r2SCAN gives trigonal niobium zirconium carbide (NbZr5C6) in P-3m1 (remark: without LO-TO splitting) a top zone-centre optical mode of 681 1/cm.
r2SCAN gives monoclinic ordered Cd0.6Zn0.4Se0.6S0.2Te0.2 in Cm (-1% uniaxial strain along [010]) a strain-induced change in total energy of 0.464 meV per atom and a uniaxial tensile stress (negative in compression) of -0.562 GPa.